First-principles data

a-InGaZnO4 (cooling rate 270 K/ps), O atom (bonded to 1 In, 1 Ga and 2 Zn; 3.67 Å from the defect) at an O vacancy (charge 0; the missing O was bonded to 2 In and 1 Ga; nearest metals Ga at 1.6 Å, In at 1.7 Å, In at 2.5 Å, In at 3.5 Å and In at 3.5 Å); HSE06 on r²SCAN geometries (remark: such values missed their lab check; a learned potential made the glass); quadrupole coupling C_Q of ¹⁷O -1.95 MHz
solid C4H16B2N2 (SMILES C[N+]1(C)[BH2-][N+](C)(C)[BH2-]1), P-1 phase, molecular solid, 1 formula unit in each primitive cell; PBE0-D4//rev-vdW-DF2 (remark: the same calculation in rev-vdW-DF2 missed its lab check on differences between like compounds); static sublimation energy (no vibrations) 62.6 kJ/mol; sublimation enthalpy at 298 K 57.5 kJ/mol; D4 dispersion part of the static sublimation energy 59.2 kJ/mol
a-In-Ga-O (cation ratio In:Ga = 1:2), random atom, no defects; HSE06 ΔSCF on r²SCAN geometries (remark: not checked against measurements; a learned potential made the glass); core-level O 1s binding-energy shift (relative to its element's mean in the defect-free film, mean over the 5 sites where it's bonded to 2 In and 1 Ga) -0.16 eV; core-level O 1s binding-energy shift (relative to its element's mean in the defect-free film, mean over the 4 sites where it's bonded to 2 In and 2 Ga) -0.12 eV; core-level O 1s binding-energy shift (relative to its element's mean in the defect-free film, mean over the 3 sites where it's bonded to 1 In and 2 Ga) -0.09 eV
wurtzite GaN with Ca on 8.33% of the cation sites and Ta on 4.17% of the cation sites, stress-free, one quasi-random Ga42Ca4Ta2N48 cell, uniform polarization reversal through the layered hexagonal structure; HSE06 on r²SCAN+rVV10 geometries (remark: not checked against measurements); switching barrier 379.7 meV per formula unit